non-crystalline In–Ga–Zn oxide with [In]:[Ga]:[Zn] = 1:3:2, Zn atom (bonded to 4 O; 2.69 Å from the defect) at interstitial H (charge +1; as a hydroxyl; nearest metals Ga at 2.5 Å, Zn at 2.6 Å, Zn at 2.6 Å, Zn at 2.7 Å and Zn at 2.7 Å) by DFT-r2SCAN (remark: such values missed their lab check; a learned potential made the glass) -> quadrupole coupling C_Q of ⁶⁷Zn -12.3 MHz, field-gradient asymmetry η 0.23
a-InGaZnO4 at a low density of 4.75 g/cm³, Zn atom (bonded to 4 O at 1.92 to 2.05 Å), quenched, defect-free, sample ID 2 by DFT-r2SCAN (remark: such values missed their lab check; a learned potential made the glass) -> quadrupole coupling C_Q of ⁶⁷Zn 19.0 MHz, field-gradient asymmetry η 0.67
non-crystalline In–Ga–Zn oxide with [In]:[Ga]:[Zn] = 1:1:2, Zn atom (bonded to 3 O; to 4 O without the defect; 3.17 Å from the defect) at interstitial H (charge -1; as a hydroxyl; nearest metals Zn at 2.5 Å, Zn at 2.5 Å, Zn at 2.6 Å, Ga at 2.7 Å and In at 2.8 Å) by LAK on r²SCAN geometries (remark: such values missed their lab check; a learned potential made the glass; metals trap two of the electrons, and in HSE06 such forms are almost never as stable as charge +1; includes a lasting rearrangement of the glass) -> quadrupole coupling C_Q of ⁶⁷Zn -19.0 MHz
non-crystalline In–Ga–Zn oxide with [In]:[Ga]:[Zn] = 4:2:3, Zn atom (bonded to 4 O; 3.55 Å from the defect) at interstitial H (charge -1; as H on metal; nearest metals In at 1.9 Å, Ga at 2.0 Å, Ga at 2.1 Å, Ga at 2.8 Å and Zn at 3.4 Å) by HSE06 on r²SCAN geometries (remark: such values missed their lab check; a learned potential made the glass; usually not the lowest form at this charge) -> quadrupole coupling C_Q of ⁶⁷Zn -26.2 MHz
amorphous gallium-zinc oxide (5:1 Ga:Zn), Zn atom (bonded to 5 O at 1.95 to 2.14 Å), quenched, defect-free, sample ID 2 by DFT-r2SCAN (remark: such values missed their lab check; a learned potential made the glass) -> quadrupole coupling C_Q of ⁶⁷Zn 27.4 MHz, field-gradient asymmetry η 0.64
non-crystalline In–Ga–Zn oxide with [In]:[Ga]:[Zn] = 3:1:2, Zn atom (bonded to 5 O; to 4 O without the defect; 2.15 Å from the defect) at an O vacancy (charge +2; the missing O was bonded to 2 In and 2 Zn; nearest metals Zn at 2.1 Å, In at 2.4 Å, In at 2.5 Å, Zn at 2.5 Å and In at 3.2 Å) by DFT-r2SCAN (remark: such values missed their lab check; a learned potential made the glass) -> quadrupole coupling C_Q of ⁶⁷Zn 13.5 MHz, field-gradient asymmetry η 0.83
non-crystalline In–Ga–Zn oxide with [In]:[Ga]:[Zn] = 5:1:6, Zn atom (bonded to 4 O; 2.96 Å from the defect) at an O vacancy (charge +2; the missing O was bonded to 2 In and 2 Zn; nearest metals Zn at 2.3 Å, In at 2.4 Å, Zn at 2.5 Å, In at 2.6 Å and Zn at 3.0 Å) by LAK on r²SCAN geometries (remark: such values missed their lab check; a learned potential made the glass) -> quadrupole coupling C_Q of ⁶⁷Zn 18.5 MHz
amorphous gallium-zinc oxide (1:1 Ga:Zn), Zn atom (bonded to 4 O; 3.76 Å from the defect) at an O vacancy (charge 0; the missing O was bonded to 2 Ga and 2 Zn; nearest metals Ga at 1.4 Å, Ga at 1.6 Å, Zn at 2.3 Å, Zn at 2.8 Å and Zn at 2.9 Å) by LAK on r²SCAN geometries (remark: such values missed their lab check; a learned potential made the glass) -> quadrupole coupling C_Q of ⁶⁷Zn -21.4 MHz
amorphous gallium-zinc oxide (1:5 Ga:Zn), Zn atom (bonded to 4 O; 2.73 Å from the defect) at interstitial H (charge +1; as a hydroxyl; nearest metals Zn at 2.3 Å, Zn at 2.4 Å, Zn at 2.5 Å, Zn at 2.7 Å and Zn at 3.0 Å) by DFT-r2SCAN (remark: such values missed their lab check; a learned potential made the glass) -> quadrupole coupling C_Q of ⁶⁷Zn 17.7 MHz, field-gradient asymmetry η 0.23
non-crystalline In–Ga–Zn oxide with [In]:[Ga]:[Zn] = 5:1:3, Zn atom (bonded to 4 O; 2.56 Å from the defect) at an O vacancy holding two H (charge +2; as one H on metal and a hydroxyl; the missing O was bonded to 2 In and 1 Zn; nearest metals In at 2.0 Å, In at 2.1 Å, Zn at 2.3 Å, In at 3.2 Å and Zn at 3.3 Å) by DFT-r2SCAN (remark: such values missed their lab check; a learned potential made the glass; the sign means little, as η is near 1) -> quadrupole coupling C_Q of ⁶⁷Zn -21.7 MHz, field-gradient asymmetry η 0.95
amorphous gallium-zinc oxide (1:2 Ga:Zn), Zn atom (bonded to 4 O and 1 H; to 4 O without the defect; 1.79 Å from the defect) at interstitial H (charge -1; as H on metal; nearest metals Zn at 1.6 Å, Zn at 1.8 Å, Ga at 2.8 Å, Ga at 2.9 Å and Ga at 3.1 Å) by LAK on r²SCAN geometries (remark: such values missed their lab check; a learned potential made the glass; usually not the lowest form at this charge) -> quadrupole coupling C_Q of ⁶⁷Zn 10.8 MHz
amorphous indium-zinc oxide (1:5 In:Zn), Zn atom (bonded to 5 O; 2.37 Å from the defect) at interstitial H (charge +1; as a hydroxyl; nearest metals Zn at 2.3 Å, Zn at 2.4 Å, Zn at 2.4 Å, Zn at 2.5 Å and Zn at 2.9 Å) by DFT-r2SCAN (remark: such values missed their lab check; a learned potential made the glass; includes a lasting rearrangement of the glass) -> quadrupole coupling C_Q of ⁶⁷Zn 20.1 MHz, field-gradient asymmetry η 0.39